Computed values

Crystal  System  Method  Remark  Calculated mean energy of the majority-spin In s level in the gap (above the valence band edge) [eV]  Calculated bottom of the majority-spin In s level in the gap (above the valence band edge) [eV]  Calculated top of the majority-spin In s level in the gap (above the valence band edge) [eV]  Filling of the majority-spin In s level in the gap [%]  Share on In of the majority-spin In s level in the gap [%]
indium-doped cubic-phase ZnS (F-43m) (In on 1.56% of Zn sites, 4.0×10²⁰ In atoms per cm³)  periodic array of neutral dopants, at the undoped r2SCAN lattice, no spin-orbit coupling  LAK on r2SCAN geometries  not checked against measurements  2.71  2.56  2.74  100  43